DFT results

According to rVV10, a two-dimensional (2D) nanosheet of PSi has a VBM depth below vacuum of 6.1 eV.